## Ge, Al–H defect pair (Al_Ge–H_i), charge-state-specific ground-state geometry
r2SCAN results
lowest principal elastic dipole moment at charge 0 (positive sign: defect expands the lattice): 4.8 eV
middle principal value of the elastic dipole tensor Pij at q = 0 (positive = expands the crystal): 4.9 eV
largest principal value of the elastic dipole tensor in charge state 0 (positive for lattice expansion): 6.9 eV

## HfSiO4 in I41/amd, Al on Si's site next to Ti on Hf's site, charge +1, spin 1, about C1 symmetry, nucleus: Ti with 8 O at 1.94 to 2.35 Å, part of the defect, 4.49 Å from the atom with the most spin
DD-PBE0 on HSE06 geometries results
remark: not checked against measurements; the sign means little, as η is near 1
CQ(⁴⁷Ti): -37.3 MHz

## amorphous indium gallium zinc oxide with an atomic ratio of In:Ga:Zn = 1:2:1, O atom (bonded to 1 In and 2 Ga at 1.81 to 2.35 Å), pristine structure from quench run 5
r2SCAN with semicore states results
remark: such values missed their lab check; a learned potential made the glass; the sign means little, as η is near 1
¹⁷O quadrupolar coupling constant C_Q: -5.00 MHz

## uncovered InAs(110) surface, reaction N2H4 → NHNH2* + H* (dissociative adsorption), 1.57 nm² simulation cell
r2SCAN+rVV10 results
remark: not checked against measurements
adsorption energy before reaction (negative if bound): -1.26 eV
energy of the product relative to the separated reactants: 0.48 eV
product energy referenced to the separated reactants, at the energetically preferred site found: -0.37 eV

## a-InGaZnO4 (cooling rate 3 K/ps), metal with a share of the trapped electrons at an O vacancy holding one H (charge -1; with two electrons trapped on metals)
HSE06 on r2SCAN geometries results
remark: such values missed their lab check, which had only other elements; a learned potential made the glass; some sites may ionize in a larger cell; some sites include a lasting rearrangement of the glass; most sites are probably less stable than at charge +1
¹¹⁵In NMR quadrupolar coupling magnitude abs(C_Q), averaged over 23 In sites: 267 MHz
min. absolute ¹¹⁵In QCC (C_Q, 23 In sites): 125 MHz
largest ¹¹⁵In NMR quadrupolar coupling magnitude C_Q among 23 sites where the atom in question is indium: 440 MHz
1σ spread in the magnitude of C_Q(¹¹⁵In) across 23 In sites: 97 MHz
unsigned ¹¹⁵In QCC (C_Q), avg. of the 6 sites with In–O CN of 3: 351 MHz
unsigned ¹¹⁵In QCC (C_Q), avg. of the 6 sites with In–O CN of 4: 254 MHz

## amorphous indium gallium zinc oxide with an atomic ratio of In:Ga:Zn = 5:1:6, O atom (bonded to 1 In and 3 Zn at 1.98 to 2.11 Å), pristine structure from quench run 6
r2SCAN with semicore states results
remark: such values missed their lab check; a learned potential made the glass
¹⁷O quadrupolar coupling constant C_Q: -3.13 MHz

## CaF2 in No. 225, K at an interstitial site (K_i)
HSE06 results
remark: this charge state isn't settled
shortest K–F bond length, q = +1: 2.40 Å

## Ti2CN in No. 141, F bound to the N vacancy, fluorine absorbed from gaseous F2 at a site bordered by 6 Ti, counting the cost of creating the vacancy by moving one N to its elemental phase
PBEsol on rescaled r2SCAN geometries results
remark: not checked against measurements
solution energy without ZPE correction: -0.79 eV
solution energy including r2SCAN zero-point energy: -0.78 eV

## breakdown of Co(PF3)2 already adsorbed on Co/Si-terminated CoSi2(110) into Co(PF3)* and PF3*
r2SCAN+rVV10//rev-vdW-DF2 results
remark: the same calculation in rev-vdW-DF2 missed its lab check
activation energy from the adsorbed reactant: 0.46 eV

## polar orthorhombic (Pca21) Hf0.5Zr0.5O2 with Ba on 3.12% of the cation sites and Ta on 6.25% of the cation sites, stress-free, one quasi-random Zr15Hf14Ta2BaO64 cell, uniform polarization reversal with the polar and spacer layers swapping roles
r2SCAN+rVV10 results
remark: not checked against measurements
activation barrier for ferroelectric switching: 54.9 meV per formula unit
energy difference between the reversed and initial states at fixed dopant positions: 0.3 meV per formula unit
half the switched polarization along c: 53.8 μC/cm2

## Rh(111) (clean surface), ordered monolayer of the sulfonic acid C4H10O3S (R-SO3H → RSO3* + ½ H2, R = butyl), coverage 4.02 molecules nm⁻², 1 per surface cell
optB88-vdW on rev-vdW-DF2 geometries results
remark: not checked against measurements
grafting energy per molecule from the vapour onto the ungrafted surface (favourable when negative): -1.60 eV

## amorphous Ga-Zn oxide (Ga:Zn = 1:5), Zn atom (bonded to 4 O; 3.10 Å from the defect) at an O vacancy with one H 2.8 Å away (charge -1; as H on metal; the missing O was bonded to 1 Ga and 2 Zn; the metals nearest to the vacant site are Zn at 1.5 Å, Ga at 1.6 Å, Zn at 1.9 Å, Zn at 3.2 Å and Zn at 3.5 Å)
LAK on r2SCAN geometries results
remark: such values missed their lab check; a learned potential made the glass; metals trap two of the electrons, and in HSE06 such forms are almost never as stable as charge +1
C_Q (e²qQ/h) of ⁶⁷Zn: -17.9 MHz

## gallium zinc oxide (amorphous, 5 Ga per 1 Zn), O atom (bonded to 2 Ga and 1 Zn; 2.99 Å from the defect) at an O vacancy holding one H (charge -1; as H on metal; the missing O was bonded to 3 Ga; nearest metals Ga at 1.9 Å, Ga at 2.0 Å, Ga at 2.5 Å, Ga at 2.9 Å and Zn at 3.0 Å)
r2SCAN results
remark: not checked against measurements; a learned potential made the glass; metals trap two of the electrons; includes a lasting rearrangement of the glass; without the cell's charged background, about 0.2 eV higher per unit of positive charge; with the core hole its sign may differ
O 1s binding energy shift in the initial-state approximation, relative to the O mean in the pristine film: 0.45 eV
O 1s BE shift (initial state only, same atom, defective minus pristine): -0.03 eV

## the reaction Ru(Me-amd)2(CO)2* → Ru(Me-amd)2(CO)* + CO* on Ru(10-15) precovered with 11.8 H per nm², 1.69 nm² cell, Me-amd: N,N'-dimethylacetamidinate
harmonic transition-state theory on optB88-vdW//rev-vdW-DF2 results
remark: the same calculation in rev-vdW-DF2 missed its lab check on clean surfaces' barriers; an adsorbed state may be short-lived; DFT didn't follow the whole path; may be too fast, as any rise to the separated fragments isn't counted
log10 of the forward rate coefficient in s⁻¹ at 200 °C: 8.3
log10 of the forward rate coefficient in s⁻¹ at 300 °C: 9.2
log10 of the forward rate coefficient in s⁻¹ at 400 °C: 9.7

## RhSi in No. 62, diffusion of interstitial I, at the energy minimum I displaces one Si atom and sits on its lattice site
PBEsol on rescaled r2SCAN geometries results
remark: not checked against measurements; the lowest interstitial has a host atom off its site, which may take a high barrier to reach; the small cell strains the interstitial, raising its energy; the small cell strains the saddle, raising its energy; a lower path may have been missed
diffusion barrier along [010] without ZPE correction: 2.65 eV
energy barrier for [010] diffusion with zero-point vibrational energy from r2SCAN: 2.64 eV

## bare Ag(111), surface Ag atom (bonded to 9 Ag, and to Cl of the adsorbate; level with the adsorbate-free surface's top heavy atom; one of 7 alike) beside the adsorbed product of the step MoCl5 → MoCl4* + Cl*, coverage 0.87 per nm²
PBEsol ΔSCF on r2SCAN+rVV10 geometries results
remark: its lab check passed, but had no case like this; may be in another magnetic state; the product may have lower forms
Ag 3d5/2 binding energy (referenced to the Fermi level, calibrated to one measured line): 367.34 eV
Ag 3d5/2 CLS relative to the substrate component: -0.97 eV

## HfZrO4 in No. 4, Ar at an interstitial site (Ar_i), ordered alloy
HSE06 results
remark: this charge state isn't settled
shortest Ar–Hf bond length, q = +4: 2.46 Å
shortest Ar–O bond length, q = 0: 2.41 Å
shortest Ar–O bond length, q = -2: 2.40 Å
shortest Ar–O bond length, q = -4: 2.41 Å

## hydroxylated α-Al2O3(0001) (15.3 bridging OH/nm²), band of the Al-O stretch of OH bonded to two Al and Ru (one mode per cell) at the reacting site after the step Ru(chd)(CO)3 → Ru(chd)(CO)2* + CO (chd = 1,3-cyclohexadiene), slab model with a cell area of 1.4 nm²
rev-vdW-DF2 results
remark: such values missed their lab check in r2SCAN+rVV10; the product may have lower forms; less sure, as it couples to atoms that were held
harmonic frequency ω: 566 1/cm

## product complex (PC) for the abstraction TiI4(g) + GeH3(g) → TiI3(g) + GeH3I(g), multiplicity = 2
r2SCAN-D4//ωB97X-D3(BJ) results
remark: not checked against measurements
H(298 K) − ΣH(free reactants, 298 K): -66.8 kJ mol⁻¹

## Mn at the coincidence interface of Cu(111) with two sheets of 2H-MoS2, one solute atom per 1.04 nm², matched at 19:12 surface cells, rotated by 6.6°, MoS2 strained by -0.2% and -0.2%
r2SCAN+rVV10 results
remark: the same calculation in r2SCAN missed its lab check; an idealized interface, with no sites tried inside the MoS2
ΔW_sep per solute atom (Rice-Wang), solute on the Cu fracture surface, negative for embrittlement: -0.09 eV
ΔW_sep per unit area, solute staying with the Cu slab on separation: -0.01 J/m2

## monoclinic HfO2, In–Nb defect pair (In_Hf–Nb_Hf), charge -1, spin 1/2, about C1 symmetry, nucleus: In with 7 O at 2.12 to 2.39 Å, part of the defect, 3.84 Å from the atom with the most spin
r2SCAN on HSE06 geometries results
remark: the isotropic part lacks core polarization
¹¹⁵In isotropic hyperfine constant: 138 MHz
b(¹¹⁵In) (A∥ = a + 2b): 1.80 MHz

## N-for-Si substitution near the Si3N4/Si(001) interface, at a depth of 9.0 Å in the Si from interface 2
HISS results
remark: one site in one model; shallow levels aren't counted
energetically favored charge state with EF at the VBM of silicon: 1 e
q(EF = EC), Si: -1 e

## HfF4·CH3C(O)OH adduct preceding gas-phase protolysis to Hf(CH3C(O)O)F3 and HF, in the singlet electronic state
r2SCAN-D4//ωB97X-D3(BJ) results
remark: not checked against measurements
H(298 K) − ΣH(free reactants, 298 K): -108.4 kJ mol⁻¹

## gas-phase reaction Mg(OAc)2 → Mg(OAc) + OAc
a collision-limit estimate on CCSD(T)//PBE0-D3(BJ) results
remark: not checked against measurements; the program warned about an electronic state
log10 of an upper bound on the high-pressure rate constant in s⁻¹ at 200 °C: -41.0
log10 of an upper bound on the high-pressure rate constant in s⁻¹ at 300 °C: -30.4
log10 of an upper bound on the high-pressure rate constant in s⁻¹ at 400 °C: -23.0

## TaBr5* → TaBr4* + Br* on the Al-terminated Al3Ta(110) surface with 5.0 C2H5/nm² preadsorbed, periodic surface cell of 1.4 square nanometres
harmonic transition-state theory on rev-vdW-DF2 results
remark: this method missed its lab check on clean surfaces' barriers; the layer rearranges into a higher form than its reference, and a lower one may exist; may be too fast, as any rise to the separated fragments isn't counted
log10 of the forward rate coefficient in s⁻¹ at 200 °C: 5.7
log10 of the forward rate coefficient in s⁻¹ at 300 °C: 7.0
log10 of the forward rate coefficient in s⁻¹ at 400 °C: 7.9
decadic logarithm of the reactive sticking coefficient at 300 °C in the absence of blocking by the layer: -6.4

## hydroxylated α-cristobalite SiO2(101) (single silanols, 4.9 OH/nm²), reaction B-O-H* + InMe3 → B-O-InMe2* + CH4 (next cycle's ligand exchange; following O-H* + BCl3 → O-BCl2* + HCl and then O-BCl2* + H2O → O-BCl(OH)* + HCl and then O-BCl(OH)* + H2O → O-B(OH)2* + HCl; the grafted B is bonded to one O of the surface), computational cell spanning 1.63 nm^2
HSE06-D3(BJ)//r2SCAN+rVV10 results
remark: not checked against measurements; other bonds change too
E_rxn (non-interacting reactants to non-interacting products): -1.60 eV
energy of the adsorbed products relative to the separated reactants, prior to desorption: -1.69 eV
energy of desorption of the volatile reaction product: 0.10 eV

## reaction AlH3(N(CH3)3)* → AlH2(N(CH3)3)* + H* on Al-terminated γ-TiAl(110) precovered with 7.3 Br per nm², periodic surface cell of 1.37 square nanometres
rev-vdW-DF2 results
remark: this method missed its lab check on clean surfaces' barriers; the surface itself rearranges; the layer rearranges into a lower form than its reference; an adsorbed state may be short-lived; it may split as it lands; the layer has a lower arrangement that the search missed; counts from the reactant's rearranged layer; the top may be too high, as its layer is in a higher form than the reactant's; may include a further rebuilding of the surface
activation energy from the adsorbed reactant: 0.22 eV

## CdSe in No. 186, Te substituting for Se at the I2 intrinsic stacking fault on (0001), charge state 0
PBEsol on rescaled r2SCAN geometries (VASP) results
remark: not checked against measurements
segregation energy at the site closest to the fault plane (negative = bound): -0.007 eV

## β-Si3N4(0001) surface with 6.0 OH and 6.0 NH groups per nm², C atom (in C10H31N5Ta, which has no bond to the surface; bonded to 3 H and N; one of 10 alike) of reacted Ta(NMe2)5 (turned into C10H31N5Ta (with H from the slab, with no bond to the surface)), coverage = 0.67/nm2
PBEsol ΔSCF on r2SCAN+rVV10 geometries results
remark: its lab check passed, but had no case like this; the surface is metastable, as it has a lower form; other products may be lower
EB(C 1s) (adsorbate-free surface E_vac = 0, calibrated to one experimental line): 291.81 eV

## a free-standing (001) film of 6 cation layers cut from antipolar orthorhombic (Pbca) HfO2, indexed on a 10.0 × 5.2 × 5.0 Å cell, bare, doped with 1 Ti for Hf per 52 Å² cell, dopants in the outermost cation layer
one-shot HSE06 on r2SCAN+rVV10 orbitals and geometries results
remark: the same calculation in r2SCAN+rVV10 missed its lab check
Ti seg. energy vs. mid-film position (favorable when negative): -1.067 eV per Ti

## TiSi in No. 62, Br at an interstitial site (Br_i), alternative low-energy site, Br kicks out a host Si atom and occupies its site, coordinated by 5 Ti and 2 Si, 0.59 Å from the nearest ideal Si position, with host Si displaced off-lattice
r2SCAN results
Br Bader charge: -0.90 e
Br Bader volume: 19.6 Å3

## Si2H6 on Ni/Si-terminated NiSi(111) in the presence of preadsorbed chlorine (6.9 × 10¹⁴ atoms/cm²), periodic surface cell of 1.16 square nanometres
r2SCAN+rVV10//rev-vdW-DF2 results
remark: the same calculation in rev-vdW-DF2 missed its lab check on clean surfaces
adsorption energy E_ads (negative = bound): -0.53 eV